First-principles data

* individual S atom on the (110) surface of Cu: r2SCAN+rVV10 nearest Cu neighbor distance in the transition-state geometry of the most favorable hop 2.18 Å, transition-state height above the clean surface's topmost atom, for the lowest-barrier hop 1.02 Å, q_Bader at the saddle point of the easiest hop -0.72 e, adatom spin moment magnitude (Hirshfeld) at the lowest-barrier hopping saddle point 0.00 Bohr magnetons
* wurtzite AlN with Ca on 8.33% of the cation sites and Zr on 8.33% of the cation sites, (0001) film at -3% biaxial strain, one quasi-random Al40Ca4Zr4N48 cell, uniform polarization reversal through the layered hexagonal structure: LDA (remark: the same calculation in r2SCAN+rVV10 missed its lab check; real films switch at far lower fields) forward intrinsic coercive field (maximum-slope estimate from the switching path) 44.4 MV/cm, backward intrinsic coercive field (maximum-slope estimate from the switching path) 41.6 MV/cm
* amorphous In-Ga-Zn oxide (In:Ga:Zn = 2:3:1), Ga atom (with a share of the trapped electrons; neighbours O at 1.93, 1.97, 2.04 and 2.25 Å; nearest metal Ga at 2.38 Å; 4.48 Å from the defect) at interstitial H (charge -1; as a hydroxyl; nearest metals Ga at 2.1 Å, Ga at 2.3 Å, In at 2.4 Å, Zn at 2.7 Å and Zn at 3.2 Å): r2SCAN (remark: a learned potential made the glass; the structure isn't a minimum in HSE06; metals trap two of the electrons, and in HSE06 such forms are almost never as stable as charge +1) change in s-orbital occupation in the atomic sphere relative to the same atom in the defect-free structure 0.09
* F atom loss from gaseous ReO2F3 to form ReO2F2: CCSD(T)//ωB97X-D3(BJ) (remark: not checked against measurements; some of this molecule's thresholds have a large triples correction) D_0 4.13 eV
* near-interfacial O_i defect in an a-HfO2/a-InGaZn4O7 stack, d = 4.0 Å from interface 2 into a-InGaZn4O7, bonding: 1 O (q = +2), 4 Zn (q = -2): HSE06 (remark: one site in one model; this method missed its lab check) isotropic hyperfine coupling constant A_iso of the 17O nucleus with the most spin density, charge state +2 -44.2 MHz
* initially bare Al(110), then modified (added O: 8.9 per nm²), recoil ejection of O from the surface, kick along the outward normal to the O atom, which has 2 O-Al bonds to the surface and is outermost, 0.90 nm² cell at 0 K, one trajectory after a recoil of 11.0 eV: r2SCAN molecular dynamics normal translational energy En of O at time 60.84 fs 0.74 eV, normal translational energy En of O at time 79.02 fs 0.52 eV
* Ti on Si's site with added H near the interface of Si4O5N2 on Si(001), 3.1 Å into the Si from interface 1: r2SCAN (remark: one site in one model; not checked against measurements) defect level (0/-1) above EV of silicon 0.64 eV
* indium zinc oxide (amorphous, 5 In per 1 Zn), In atom (bonded to 6 O at 2.14 to 2.46 Å), quenched, defect-free, sample ID 4: LAK on r2SCAN geometries (remark: such values missed their lab check, which had only other elements; a learned potential made the glass) nuclear quadrupole interaction constant C_Q(¹¹⁵In) -62 MHz
* gaseous Ni(CO)(PF3), name: carbonyl(trifluorophosphine)nickel: G0W0@ωB97X-D3(BJ)//ωB97X-D3(BJ) (remark: not checked against measurements) EB of occupied level 1 (numbered from the HOMO, degenerate levels grouped) 7.9 eV, EB of occupied level 2 (numbered from the HOMO, degenerate levels grouped) 8.0 eV, EB of occupied level 3 (numbered from the HOMO, degenerate levels grouped) 8.2 eV, EB of occupied level 4 (numbered from the HOMO, degenerate levels grouped) 8.2 eV, EB of occupied level 5 (numbered from the HOMO, degenerate levels grouped) 8.5 eV, EB of occupied level 6 (numbered from the HOMO, degenerate levels grouped) 13.1 eV
* a shorted capacitor of wurtzite Al0.67Sc0.33N (0001) between Mo(110) electrodes, 8 cation planes thick, ordered alloy with zigzag chains of the rarer cation, bcc Mo strained to fit the film, abrupt single-domain model, polarized from bottom to top, with one N vacancy in the layer of cation plane 6 from the bottom, one per 83 Å², neutral cell, planes counted from the interface that the polarization points away from: r2SCAN+rVV10 (remark: not checked against measurements) PDOS of cation plane 1 at the Fermi level 0.043 per eV per cation, PDOS of cation plane 2 at the Fermi level 0.0053 per eV per cation, PDOS of cation plane 3 at the Fermi level 0.00074 per eV per cation, PDOS of cation plane 4 at the Fermi level 0.00015 per eV per cation, PDOS of cation plane 5 at the Fermi level 0.00029 per eV per cation, PDOS of cation plane 6 at the Fermi level 0.0016 per eV per cation
* rutile (TiO2), Zn(Ti), charge -1, spin 1/2, about Cs symmetry, nucleus: O with 3 Ti at 1.93 to 1.98 Å, 2.68 Å from the atom with the most spin, mean of 2 alike: DD-PBE0 on HSE06 geometries (remark: this charge is never the stable one) Fermi contact hyperfine coupling a_iso of ¹⁷O -3.72 MHz, A_dip(¹⁷O) (A∥ = A_iso + 2A_dip) -5.26 MHz, quadrupolar coupling constant χ of oxygen-17 1.52 MHz, spin density integrated over the atom's Voronoi cell 0.029 electrons
* GaN (P63mc), Na_i at the core of the mixed threading dislocation with b = 1/3⟨11-23⟩, b = 1/3⟨11-23⟩, line direction [0001], slip plane (1-100), lowest-energy core found, one defect every 10.4 Å along the line: dielectric-dependent r2SCAN hybrid on r2SCAN geometries (remark: the same calculation in r2SCAN missed its lab check in Si; the core shifts or is rebuilt, so it depends on the defects' spacing; may not be converged with the cell's size) segregation energy to the dislocation for charge state +1, sign chosen so that positive means attraction 3.29 eV
* CH2CCH2* on Al/Cu-terminated η2-CuAl(001), Miller indices in the b < c < a setting: rev-vdW-DF2 (remark: this method missed its lab check on binding energies) harmonic Gibbs free energy of adsorption at 10 Pa and 200 °C -1.03 eV, harmonic Gibbs free energy of adsorption at 10 Pa and 300 °C -0.76 eV, harmonic Gibbs free energy of adsorption at 10 Pa and 400 °C -0.48 eV
* epitaxial Al0.25Ga0.75N on GaN(0001) with no misfit strain relaxation, Ga atom (bonded to 4 N at 1.88 to 2.34 Å; 2.0 Å from the defect's centre; 0.9 Å into the GaN from the interface at the N face (000-1) of GaN) at interstitial H (charge +1; 2.8 Å into the GaN from the interface at the N face (000-1) of GaN) in a stack: PBEsol ΔSCF on HSE06 geometries (remark: atoms' shifts narrowly missed their lab check; one small model of the interface; the alloy is an ordered stand-in) ΔEB(Ga 2p) relative to the same atom in the defect-free system 1.03 eV, initial-state part of the defect-induced Ga 2p BE shift (same atom, with vs. without the defect) 1.17 eV, final-state relaxation contribution to the Ga 2p BE shift vs. the same atom with no defect -0.14 eV
* adsorbate-free buckled-dimer Si(100)-p(2×2) surface, one impact of a neutral 50 eV Kr atom, normally incident on a substrate at 0 K, aimed 0.1 Å off the outermost silicon atom, along a line 0.10 Å from top-layer silicon and 1.82 Å from silicon 1.4 Å beneath the top: r2SCAN molecular dynamics (remark: not checked against measurements; the slab is thin for this impact; not converged with the k-mesh; one trajectory, not a mean) relaxed depth of the Kr that stays below the host's highest atom, negative above it 3.9 Å, distance from the Kr that stays to the nearest Si atom (after relaxing) 2.75 Å, number of the slab's bonds left broken between the atoms that remain, after relaxing 11, count of newly formed bonds among the remaining slab atoms after relaxation 20
* the reaction cyclo[CCHCHCHCH]* → CHCHCHCHC* on Si-terminated hexagonal MoSi2(10-11): harmonic transition-state theory on optB88-vdW//rev-vdW-DF2 (remark: the same calculation in rev-vdW-DF2 missed its lab check on barriers) log10 k_fwd (s⁻¹) at 200 °C 0.5, log10 k_fwd (s⁻¹) at 300 °C 2.7, log10 k_fwd (s⁻¹) at 400 °C 4.2, log10 kb(300 °C) in s⁻¹, backward reaction 0.4
* Al substituting for Ti at the Σ5 (210)[001] symmetric tilt grain boundary in rock-salt TiN, one solute atom per 0.80 nm²: PBEsol (remark: not checked against measurements) ΔE_seg for the lowest-energy segregation site, bulk TiN substitutional reference (negative = attractive) -0.01 eV
* WN (Pm-3m), diffusion of interstitial lanthanum: r2SCAN (remark: a structure wasn't relaxed in its final electronic state) QB(La, TS) from Bader charge analysis 1.41 e, local magnetic moment on La in the transition state 0 Bohr magnetons, V_rel (saddle point) 23.3 Å³, shortest La–N separation in the transition-state geometry 2.22 Å, shortest La–W separation in the transition-state geometry 2.85 Å
* β-PbF2 (111) surface, reaction Pb* + 2 F* + SiCl4(g) → Pb vacancy + PbFCl(g) + SiFCl3(g) at a top Pb atom (originally bonded to 7 F), 1.35 nm^2 surface supercell: HSE06-D3(BJ)//r2SCAN+rVV10 (remark: r2SCAN+rVV10 missed its lab check on which materials etch; may include a rearrangement of the surface; the vacancy's form may be peculiar to r2SCAN+rVV10) net reaction energy per atom removed 2.29 eV
* reaction Ir(Cp)* → Ir* + (Cp)* on Ir(100): harmonic transition-state theory on RPBE//rev-vdW-DF2 (remark: DFT didn't follow the whole path) log10 k_fwd (s⁻¹) at 200 °C -10.4, log10 k_fwd (s⁻¹) at 300 °C -6.6, log10 k_fwd (s⁻¹) at 400 °C -4.0, log10 of the reverse rate constant in s⁻¹ at 300 °C, per site at unit coverages -2.3
* HfZrO4 (Pc), Ga(Hf)-N(O) complex, polar orthorhombic phase, Hf and Zr in alternate (001) planes, charge -1, spin 1/2, on the O site with 2 Hf and 1 Zr at a mean 2.11 Å, about C1 symmetry, nucleus: Ga with 1 N at 1.95 Å and 5 O at 2.00 to 2.15 Å, part of the defect, 1.95 Å from the atom with the most spin: HSE06 (remark: this charge is never the stable one; the isotropic part lacks core polarization) ⁶⁹Ga isotropic hyperfine coupling -170 MHz, dipolar hyperfine coupling T(⁶⁹Ga) (A∥ = A_iso + 2T) 2.67 MHz
* wet-etch step in which aqueous F⁻ with NH4⁺ cleaves the Si-Si bond of SiH(SiH3)(OH)-SiH3 (cluster model of Si), extra explicit H2O: 3, etchant: 1 mol/L, preassociated, mechanism: associative, path: alternative to lowest found: DLPNO-CCSD(T)/CBS//B3LYP-D4 plus ωB97M-V/SMD solvation (remark: this method missed its lab check) Gibbs free energy barrier at 25 °C (largest rise from the reactants or any preceding minimum) 70.8 kJ mol⁻¹
* bare Ta(110), ordered monolayer of the phosphonic acid C4H11O3P (R-PO(OH)2 → RPO3* + H2, R = butyl), 4.35 molecules per nm², 1 per cell: BEEF-vdW on rev-vdW-DF2 geometries (remark: this kind of calculation missed its lab check; such changes were mostly too negative) work function change upon coating -2.04 eV
* ferroelectric Pca2_1 Hf0.5Zr0.5O2(001) film sandwiched between O-terminated IrO2(100) electrodes under short-circuit conditions, 8 cation planes thick, ordered alloy, rutile IrO2 strained to fit the film, abrupt single-domain model, polarization counted from cubic fluorite, with 1/2 N added for each outermost cation at its top interface: PBEsol on r2SCAN+rVV10 geometries (remark: not checked against measurements; an electrode reconstructed) difference in electron barrier height averaged over both contacts (upward minus downward polarisation) 0.80 eV, net energy change on reversing the polarization from down to up -0.23 J m-2
* a-InGaZnO (In:Ga:Zn = 1:3:6), O atom (bonded to 1 In, 1 Ga and 1 Zn; 2.86 Å from the defect) at interstitial H (charge -1; as a hydroxyl; nearest metals Zn at 2.4 Å, In at 2.6 Å, Ga at 2.6 Å, Ga at 2.6 Å and Zn at 2.7 Å): HSE06 on r2SCAN geometries (remark: such values missed their lab check; a learned potential made the glass; metals trap two of the electrons, and in HSE06 such forms are almost never as stable as charge +1) oxygen-17 quadrupolar coupling C_Q 3.77 MHz
* Ru (P63/mmc), ordered alloy with Be on 1 of 16 Ru sites, neutral Ru15Be cell of symmetry P-6m2, in tension along [0001], other stresses relaxed: PBEsol (remark: not checked against measurements; earlier instabilities weren't tested; the pure host has one before its peak) theoretical tensile strength, taken at the first true-stress peak 35.9 GPa, engineering tensile strain at peak stress 12.5 %, Δσ_ideal/σ_ideal(pure host) -24.8 %
* indium zinc oxide (amorphous, 2 In per 1 Zn), O atom (bonded to 3 In and 1 Zn; 2.78 Å from the defect) at an O vacancy with one H 3.3 Å away (charge -1; as H on metal; the missing O was bonded to 3 In and 1 Zn; the metals nearest to the vacant site are In at 1.8 Å, In at 1.9 Å, In at 2.0 Å, In at 3.4 Å and In at 3.5 Å): LAK on r2SCAN geometries (remark: such values missed their lab check; a learned potential made the glass; metals trap two of the electrons, and in HSE06 such forms are almost never as stable as charge +1) oxygen-17 quadrupolar coupling C_Q 1.31 MHz
* bare NiAl(110) surface, recoil ejection of Ni from the surface, out-of-plane outward kick to Ni, surface bonds 4 Ni-Ni and 6 Ni-Al, 0.17 Å below the highest atom, 0.92 nm² cell, T 0 K: PBEsol on r2SCAN geometries (remark: not checked against measurements) unrelaxed removal energy of neutral Ni (all atoms fixed) 6.77 eV
* homogeneous gas-phase protolytic reaction between WH(O)F3 and H2 producing WH2(O)F2 and HF: transition-state theory with Eckart tunneling on ωB97M-V//ωB97X-D3(BJ) (ωB97X-V for some structures) (remark: this method missed its lab check on rates) log10 of the per-collision reaction probability at 100 °C in the high-pressure limit -24.7, log10 of the per-collision reaction probability at 200 °C in the high-pressure limit -20.2, log10 of the per-collision reaction probability at 300 °C in the high-pressure limit -17.3, log10 of the per-collision reaction probability at 400 °C in the high-pressure limit -15.3
* amorphous InGaZnO4 with 6.9 OH per nm², Br atom (in Br2HOSn; bonded to Sn; one of 2 alike) of the adsorbed product of the step O-SnBr3* + H2O → O-SnBr2(OH)* + HBr (earlier: SnBr4 binds at O-H and loses Br as HBr), coverage 0.86 per nm²: PBEsol ΔSCF on r2SCAN+rVV10 geometries (remark: not checked against measurements; one small patch, and a learned potential made the glass; the surface is metastable, as it has a lower form; the product may have lower forms) Br 3d5/2 XPS chemical shift referenced to the Br atom bonded to Sn in the free SnBr4 molecule -2.47 eV
* tetragonal (P42/nmc) phase of HfO2 doped with Sc on 12.5% of cation sites, with 3.12% of the O sites vacant for charge compensation, εxx = εyy = 0% referred to the polar phase's (001) plane, this phase's own lowest-energy orientation, one SQS realization, Hf28Sc4O62: PBEsol (remark: the same calculation in r2SCAN+rVV10 missed its lab check; the tetragonal cell is distorted, and is tetragonal only on average) mean static k value at fixed strain 31.9, static permittivity normal to the film at fixed strain, with its fourfold axis in the film's plane 33.9, lowest principal static κ at fixed strain 20.5, ε2^S (static, ε1^S ≤ ε2^S ≤ ε3^S, principal values) 34.1, largest principal low-frequency dielectric constant, clamped (fixed strain) 41.2
* MoN (Pnma), Nb(Mo), chemical potentials bounded by the elemental phases or spontaneous vacancy formation, competing compounds not considered: PBEsol on r2SCAN geometries (remark: not checked against measurements; the perfect host can distort, which makes this less sure) solution energy of Nb under Mo-rich conditions, relative to bulk Nb -1.14 eV, solution energy of Nb under N-rich conditions, relative to bulk Nb -2.21 eV